Simulation summary

formula	system	method	remark	C 1s binding energy (referenced to the vacuum level of the adsorbate-free surface, calibrated to one measured line) [eV]
amorphous SiO2 with 4.1 OH per nm²	C atom (in a molecule with no bond to the surface; bonded to 3 H and C; one of 4 alike) of intact adsorbed SiH3(NiPr2), coverage 0.69 per nm²	PBEsol ΔSCF on r2SCAN+rVV10 geometries	its lab check passed, but had no case like this; one small patch, and a learned potential made the glass; the surface is metastable, as it has a lower form; at best metastable, as a reacted form is lower	290.38